First-principles data

Within r2SCAN+U shifted to the HSE06 gap, LaFeO<sub>4</sub> (space group P-1) is found to have a refractive index at long wavelengths of 2.09, an electronic permittivity of 4.39, a refractive index at 589 nm of 2.17, a birefringence at long wavelengths of 0.216, a birefringence at 589 nm of 0.274 and a Abbe number of 19.
Within r2SCAN+U shifted to the HSE06 gap, UGaKCl<sub>6</sub> (space group P-31c) is found to have an onset of direct absorption at 1 per μm of 3.07 eV, a calculated onset above band gap of 0.06 eV, an onset of direct absorption at 10 per μm of 5.35 eV, a direct absorption at 589 nm of 0.00 per μm and an efficiency of an ideal solar cell 0.5 μm thick by direct absorption of 1.6 %.